Computed values

Within HSE06 on r²SCAN geometries, an O atom (bonded to 1 In and 3 Zn; 2.96 Å from the defect) at an O vacancy (charge 0; the missing O was bonded to 3 In; nearest metals In at 1.9 Å, In at 2.0 Å, In at 2.1 Å, Zn at 2.9 Å and Ga at 3.4 Å) in a-InGaZnO4 model prepared by cooling at 3 K/ps (remark: such values missed their lab check; a learned potential made the glass) is found to have a ¹⁷O quadrupole coupling C_Q (eQV_zz/h) of -2.74 MHz.